DFT results

formula; space group; theory; volume [Å³/atom]
LuNiCuZn; R3m; DFT (LDA); 15